r2SCAN gives a Cs2KFeF6 double perovskite(210) slab a γ_surf of 0.45 J/m².
r2SCAN gives a BaSrF(102) slab in P4/nmm a γ_surf of 0.35 J/m².